Simulation summary

Crystal & Space group & Case & Functional & Mean surface energy γ [J/m²] & Mean direction-averaged surface stress (tensile positive) [N/m] \\
\hline
(001)-oriented BaRe2O8·H2O surface & P-1, #2 & O termination above O, O and Re and, on the other side, 2 H termination above 2 O & r2SCAN & 0.22 & 0.0 \\